First-principles data

| Formula | Symmetry | Theory | Result |
|---|---|---|---|
| HfTi5Pd6 | Cmmm | DFT-r2SCAN | net spin moment μ_S from a spin-orbit calculation 0.25 μB per formula unit |
| ScRu₂Be₂ | P4/mbm | DFT-r2SCAN | principal EFG component V_zz at the Sc site 1.15 ×10²¹ V/m²; scandium electric field gradient (EFG) asymmetry parameter 0.00; Sc NQCC (absolute value) 6.12 MHz; highest NQR transition frequency for Sc 1.31 MHz; principal EFG component V_zz at the Ru site -8.08 ×10²¹ V/m²; ruthenium electric field gradient (EFG) asymmetry parameter 0.55 |